Simulation summary

With DFT-r2SCAN, we obtain for tungsten in No. 229 (uniaxial strain ⊥ (100), zero transverse strain) (remark: past the first instability in r2SCAN) a distance between the W-W neighbours that the load stretches most (at 36% tensile strain) of 4.307 Å.